First-principles data

According to PBEsol, HfTa2W3 intermetallic (space group Amm2) has a vL (polycrystal) of 4.364 km/s, a transverse sound velocity vt of the polycrystalline aggregate of 2.136 km/s and a Debye temperature from elastic constants of 278.0 K.
According to PBEsol, YFe2Zn (space group R3m) has a vL (polycrystal) of 5.029 km/s, a transverse sound velocity vt of the polycrystalline aggregate of 2.707 km/s and a Debye temperature from elastic constants of 353.4 K.
At the PET-OMat-S (machine-learned potential) level, MgAgSn intermetallic (space group F-43m) shows a vL (polycrystal) of 3.540 km/s, a transverse sound velocity vt of the polycrystalline aggregate of 1.630 km/s and a Debye temperature from elastic constants of 190.9 K.
According to PBEsol, CaZnSi (space group C2/m) has a vL (polycrystal) of 5.643 km/s, a transverse sound velocity vt of the polycrystalline aggregate of 3.342 km/s and a Debye temperature from elastic constants of 412.6 K.
According to PBEsol, In2Ga2PSbAsN (space group Pm) has a vL (polycrystal) of 4.322 km/s, a transverse sound velocity vt of the polycrystalline aggregate of 2.231 km/s and a Debye temperature from elastic constants of 263.7 K.
At the PBEsol level, Y3AgAuIn intermetallic (space group I4/mmm) shows a vL (polycrystal) of 3.882 km/s, a transverse sound velocity vt of the polycrystalline aggregate of 2.014 km/s and a Debye temperature from elastic constants of 233.9 K.
At the MACE-MPA-0 (machine-learned potential) level, Rb2NbMnF6 (space group Fm-3m) shows a vL (polycrystal) of 4.881 km/s, a transverse sound velocity vt of the polycrystalline aggregate of 2.177 km/s and a Debye temperature from elastic constants of 282.3 K.
According to PBEsol, strontium iron osmium oxide (SrFeOsO6) (space group P312) (remark: doubtful) has a vL (polycrystal) of 5.208 km/s, a transverse sound velocity vt of the polycrystalline aggregate of 2.681 km/s and a Debye temperature from elastic constants of 381.1 K.